## bare Cu(111) slab, reaction Ta(NtBu)(NMe2)3 → Ta(NtBu)(NMe2)2* + NMe2* (Ta(NtBu)(NMe2)3 = (tert-butylimido)tris(dimethylamido)tantalum) at a full inhibitor layer of butanethiol (bound by BuSH → C4H9S* + ½ H2; 6.1 per nm²), less one molecule per cell,, 1.48 nm² cell, gas at 10 Pa
transition-state theory on optB88-vdW//r²SCAN+rVV10 results
remark: not checked against measurements; a surface atom is drawn up, over an unknown barrier; an inhibitor lifts off the surface, over an unknown barrier; an unconfirmed saddle; includes a rearrangement of the surface; the inhibitors move aside, over an unknown barrier; with estimated vibrations
log10(k/s⁻¹) from the adsorbed state at 250 °C: -8.0

## TiN (100), bare, reaction [C4H9S]* + ZrCp(NMe2)3 → NMe2* + [C4H9S]Zr(C5H5)(NMe2)2 (ZrCp(NMe2)3 = (cyclopentadienyl)tris(dimethylamido)zirconium) at a full inhibitor layer of butanethiol (bound by BuSH → C4H9S* + ½ H2; 5.6 per nm²), 1.78 nm² cell, gas at 10 Pa
transition-state theory on optB88-vdW//r²SCAN+rVV10 results
remark: not checked against measurements; a structure isn't fully relaxed; from a constrained structure, not a true saddle; the reference layer relaxed to a lower form; with estimated vibrations
log10(k/s⁻¹) from the adsorbed state at 250 °C: -66.8

## OH-terminated amorphous HfO2 (6.7 OH nm⁻²), reaction O-H* + HfCl4 → O-HfCl3* + HCl at a full inhibitor layer of phenylphosphonic acid (bound by PhPO3H2 + OH* → PC6H5O3* + H* + H2O; 3.3 per nm²), less one molecule per cell,, 1.19 nm² cell, gas at 10 Pa
transition-state theory on rev-vdW-DF2//r²SCAN+rVV10 results
remark: not checked against measurements; from a constrained structure, not a true saddle; one patch of a glass that a learned potential made; the true top may be higher; with estimated vibrations
log10(k/s⁻¹) from the adsorbed state at 250 °C: 2.4

## bare Ru(0001) slab, reaction Ru(acac)2(CO)2 → Ru(acac)(CO)2* + acac* (Ru(acac)2(CO)2 = bis(acetylacetonato)dicarbonylruthenium) at a full inhibitor layer of acetic acid (bound by AcOH → C2H3O2* + ½ H2; 7.6 per nm²), less one molecule per cell,, 1.57 nm² cell, gas at 10 Pa
transition-state theory on optB88-vdW//r²SCAN+rVV10 results
remark: not checked against measurements; a surface atom is drawn up, over an unknown barrier; from a constrained structure, not a true saddle; its electronic state is in doubt; with estimated vibrations
log10(k/s⁻¹) from the adsorbed state at 250 °C: -40.8

## bare W(110) slab, reaction [C4H10Si]H* + Hf(NMe2)4 → [C4H10Si]Hf(NMe2)3* + HNMe2 (Hf(NMe2)4 = tetrakis(dimethylamido)hafnium) at a full inhibitor layer of butylsilane (bound by SiH3(nBu) → SiC4H11* + ½ H2; 4.7 per nm²), 1.48 nm² cell, gas at 10 Pa
transition-state theory on rev-vdW-DF2//r²SCAN+rVV10 results
remark: not checked against measurements; from a constrained structure, not a true saddle; with estimated vibrations
log10(k/s⁻¹) from the adsorbed state at 250 °C: -40.4

## SiOCH, modeled as methylated amorphous SiO2 with 2.8 Si-CH3 and 1.4 OH per nm², reaction [C2H3O2]* + CoCp(CO)2 → [C2H3O2]Co(C5H5)(CO)* + CO (CoCp(CO)2 = dicarbonyl(cyclopentadienyl)cobalt) at a full inhibitor layer of acetic acid (bound by AcOH + OH* → C2H3O2* + H2O; 0.7 per nm²), 1.45 nm² cell, gas at 10 Pa
transition-state theory on rev-vdW-DF2//r²SCAN+rVV10 results
remark: not checked against measurements; one patch of a glass that a learned potential made; the slab may have a lower form; with estimated vibrations
log10(k/s⁻¹) from the adsorbed state at 250 °C: -8.4